DFT results

With optB88-vdW//rev-vdW-DF2, we obtain for the reaction Ru(CH2C(CH)CH2)(cymene)* → Ru(cymene)* + CH2C(CH)CH2* on Ru(0001) (cymene: p-cymene) (remark: this method puts whole depositions too far uphill) a reaction energy relative to isolated adsorbed species, without coadsorbate interactions of 0.13 eV.